Calculated properties

* β-Si3N4(0001) with 6.0 NH2/nm² and 6.0 NH/nm², band of the antisymmetric Si-N stretch of NH bonded to two Si (2 modes per cell) at the reacting site after the step N-H* + HfI4 → N-HfI3* + HI, 1.5 nm² supercell: GGA-PBEsol (remark: not checked against measurements; the product may have lower forms) IR intensity per cell with the field normal to the surface 16 km/mol
* α-cristobalite SiO2(101) surface with 4.9 single silanol groups per nm², band of the antisymmetric Ti-Cl stretch of Cl bonded to Ti (mixed with the bend of OH bonded to Hf and Ti; skeletal bend at Ti bonded to three Cl and two O; the lower in wavenumber of 2 such; one mode per cell) at the reacting site after the step Hf-O-H* + TiCl4 → Hf-O-TiCl3* + HCl (earlier: HfCl4 binds at O-H and loses Cl as HCl, then H2O replaces the grafted group's Cl with OH, releasing HCl (three times)), 1.6 nm² supercell: GGA-PBEsol (remark: not checked against measurements; the product may have lower forms; rough, from few k-points) per-cell infrared absorption intensity summed over x and y in the surface plane 29 km/mol
* InGaZnO4 (amorphous, surface OH: 6.9 nm⁻²), band of the rock of CH2 bonded to C and N (mixed with the rock of CH3 bonded to C; the lower in wavenumber of 2 such; 2 modes per cell) at the reacting site before the step O-H* + O-SiH2(NEt2)* → (O)2SiH2* + HNEt2 (earlier: SiH2(NEt2)2 binds at O-H and loses NEt2 as HNEt2), 1.2 nm² supercell: r²SCAN+rVV10 (remark: not checked against measurements; one small patch, and a learned potential made the glass) IR intensity per cell with the field normal to the surface 4.6 km/mol
* HfO2(-111) (monoclinic, hydroxylated, terminal OH 2.3/nm², bridging OH 2.3/nm²), band of the S-O stretch of O bonded to S (one mode per cell) at the reacting site after the step OH* + MeSO3H → O3SMe* + H2O, 1.3 nm² supercell: rev-vdW-DF2 (remark: not checked against measurements; the product may have lower forms) IR intensity per cell with the field normal to the surface 33 km/mol
* bare Mo(110) surface, band of the Al-C stretch of CH3 bonded to Al and Mo (mixed with the Mo-C stretch of CH3 bonded to Al and Mo; one mode per cell) at the reacting site after the step AlMe3 → AlMe2* + Me*, 1.1 nm² supercell: r²SCAN+rVV10 (remark: not checked against measurements; the product may have lower forms) IR intensity per cell with the field normal to the surface 3.2 km/mol
* bare Ge(001)-2×1, band of the Si-Si stretch of SiH3 bonded to Si (one mode per cell) at the reacting site after the step Si2H6(g) → Si2H5* + H* (at neighbouring atoms of two dimers in one row (bare Ge and bare Ge)), 2.6 nm² supercell: r²SCAN+rVV10 (remark: not checked against measurements; the product may have lower forms) IR intensity per cell with the field normal to the surface 0.9 km/mol
* bare Cu(100) surface, band of the C-H stretch of CH3 bonded to N (2 modes per cell) at the reacting site after the step SiMe3(NMe2) → SiMe3* + NMe2*, 1.0 nm² supercell: r²SCAN+rVV10 (remark: not checked against measurements; the product may have lower forms) IR intensity per cell with the field normal to the surface 48 km/mol
* bare Ir(111), band of the C-H stretch of CH bonded to two C and Pt (2 modes per cell) at the reacting site after the step Pt(MeCp)Me3 → C9H15Pt* + H* (Pt(MeCp)Me3 dissociates at a C-H bond of the ring's methyl), 1.0 nm² cell: GGA-PBEsol (remark: not checked against measurements; the product may have lower forms) IR intensity per cell with the field normal to the surface 0.2 km/mol
* Si(100)-(2×1), with one H on each dimer atom, band of the rock of CH3 bonded to C (mixed with the C-C stretch of CH3 bonded to C; rock of CH2 bonded to C and N; the higher in wavenumber of 2 such; 7 modes per cell) at the reacting site after the step Si-H* + Hf(NEt2)4 → Si-Hf(NEt2)3* + HNEt2, 1.2 nm² cell: r²SCAN+rVV10 (remark: not checked against measurements; the product may have lower forms) IR intensity per cell with the field normal to the surface 9.0 km/mol
* AlN(10-10), with one NH2 on each top Al and one H on each top N, band of the scissor of NH2 bonded to Al (the higher in wavenumber of 2 such; 2 modes per cell) at the reacting site after the step N-H* + N-Hf(NH2)3* → (N)2Hf(NH2)2* + NH3 (earlier: HfCl4 binds at N-H and loses Cl as HCl, then NH3 replaces the grafted group's Cl with NH2, releasing HCl (three times)), 0.9 nm² cell: GGA-PBEsol (remark: not checked against measurements; the product may have lower forms; rough, from few k-points) per-cell infrared absorption intensity summed over x and y in the surface plane 6.4 km/mol
* pristine (0001) facet of alpha-Al2O3, band of the antisymmetric Al-O stretch of O bonded to three Al and Mo (the higher in wavenumber of 2 such; one mode per cell) at the reacting site after the step MoF6 → MoF5* + F*, 1.4 nm² supercell: r²SCAN+rVV10 (remark: not checked against measurements; the product may have lower forms) IR intensity per cell with the field normal to the surface 2.9 km/mol